With HSE, we obtain for the Ti-B pair (Ti_Mg–B_Mg) in rock salt magnesia (charge +2, spin 1/2, about C1 symmetry, nucleus: Mg with 6 O at 2.07 to 2.24 Å, 2.94 Å from the atom with the most spin) a magnesium-25 quadrupole coupling constant eQV_zz/h of 5.73 MHz, a η of 0.08 and a Voronoi spin population of the atom of 0.002 electrons.